crystal	symmetry	functional	bulk modulus [GPa]
CuNi3Se4	P-4m2, No. 115	DFT-r2SCAN	78
Fe3O13P3Sr	P21/m, No. 11	r²SCAN+U	94
AsBO3	P21/c, No. 14	r²SCAN+rVV10	26
FeHf4Ni	I422, No. 97	DFT-r2SCAN	126